{"compound": "α-cristobalite SiO2(101) with 4.9 Q³ silanols/nm²", "system": "C atom (in C3H10NOSi; bonded to 3 H and N; one of 2 alike) of the adsorbed product of the step O-SiMe2(NMe2)* + H2O → O-SiMe(NMe2)(OH)* + CH4 (earlier: SiMe2(NMe2)2 binds at O-H and loses NMe2 as HNMe2), coverage 0.61 per nm²", "method": "PBEsol ΔSCF on r2SCAN+rVV10 geometries", "remark": "its lab check passed, but had no case like this; the product may have lower forms", "C 1s core-level binding energy (CLBE, from the surface's pre-adsorption vacuum level, aligned to one measured peak) [eV]": 291.02}